Crystal; Symmetry; Case; Theory; Result
monoclinic Na₃LuBr₆; C2, monoclinic; ion: Bi3+; r2SCAN with spin-orbit coupling, ΔSCF scaled to measurement; "A-band (¹S_0 → ³P_1) absorption energy EA of trivalent bismuth 3.30 eV; Bi(III) photoluminescence (PL) energy 3.00 eV"
orthorhombic Cs₂HfO₃; Cmcm, orthorhombic; ion: Bi3+; r2SCAN with spin-orbit coupling, ΔSCF scaled to measurement; "A-band (¹S_0 → ³P_1) absorption energy EA of trivalent bismuth 3.08 eV; Bi(III) photoluminescence (PL) energy 1.89 eV"
Cs2LiScBr6; R-3m; -; r2SCAN with spin-orbit coupling, ΔSCF scaled to measurement; A-band (¹S_0 → ³P_1) absorption energy EA of trivalent bismuth 3.26 eV
tetragonal SrLaGaO₄; I4mm, tetragonal; -; r2SCAN with spin-orbit coupling, ΔSCF scaled to measurement; A-band (¹S_0 → ³P_1) absorption energy EA of trivalent bismuth 3.96 eV
monoclinic Li₃ScBr₆; C2, monoclinic; -; r2SCAN with spin-orbit coupling, ΔSCF scaled to measurement; A-band (¹S_0 → ³P_1) absorption energy EA of trivalent bismuth 3.23 eV